IrCoAl₂, (110) film, about 10 Å thick, with Si for the outermost Al | DFT-PBEsol | E_vac − EF: 5.18 eV
Pt₅Au₄ (space group No. 139), (100) surface, 8.5 Å film | DFT (LDA) | E_vac − EF: 5.28 eV